Computed values

formula	space group	method	result
TiTa2Nb6	C2/m	r2SCAN	mean Bader charge (Ti) 0.99 e; mean Bader charge (Ta) -0.32 e; mean Bader charge (Nb) -0.06 e
RbBa(NH$_2$)$_3$	C2/c	r2SCAN	bulk modulus 18 GPa
K$_2$Pd(CO$_3$)$_2$	C2/m	r2SCAN	mean Bader basin volume (K) 19.4 Å³; mean Bader basin volume (Pd) 19.0 Å³; mean Bader basin volume (C) 3.0 Å³; mean Bader basin volume (O) 15.1 Å³
CsAg$_2$TcCl$_8$	P$\bar{1}$	HSE06	calculated least direct gap 0.60 eV